Simulation summary

r2SCANh predicts that Li₂MnWO₆ in #146 has a theoretical band gap of 2.66 eV. DFT (r2SCAN) predicts that ordered Ga₀.₇₅Al₀.₂₅P (102) in #121 has an ionization potential of 5.67 eV.